Simulation summary

bare W(110), reaction TaCl5 → TaCl4* + Cl* at a full inhibitor layer of butanethiol (bound by BuSH → C4H9S* + ½ H2; 6.1 per nm²), less one molecule per cell,, 1.48 nm² cell | r2SCAN+rVV10 (remark: the inhibitors move aside, over an unknown barrier; the reference layer relaxed to a lower form) | reacting Ta-Cl distance at the transition state: 3.49 Å | reacting Cl-W distance at the transition state: 2.41 Å